Simulation summary

formula; space group; method; computed band gap in the presence of spin-orbit coupling [eV]
Tl2AcOs3O12; R-3m; r2SCAN; 0.00
K2PuTe4Zr; No. 10; r²SCAN+rVV10; 0.00
Hf2Ni2Pd2Sb4Zr; No. 6; HSE06; 0.00
AgBa7O2Sb2; No. 139; r²SCAN+rVV10; 0.00